Computed values

We ran HSE06 on r²SCAN geometries on an O atom (neighbours Zn at 1.85 Å (which has 4 O), Zn at 1.98 Å (4 O), Zn at 2.00 Å (4 O), In at 2.26 Å (6 O); 2.45 Å from the defect) at interstitial H (charge 0; as H on metal; nearest metals Zn at 1.8 Å, Zn at 2.4 Å, Ga at 2.4 Å, In at 2.5 Å and In at 2.9 Å) in amorphous InGaZnO4 (remark: a learned potential made the glass; this form is never the stable one in HSE06) and found that its net s spin on the atom (in its PAW sphere) is 0.004 electrons and its net p spin on the atom (in its PAW sphere) is 0.077 electrons.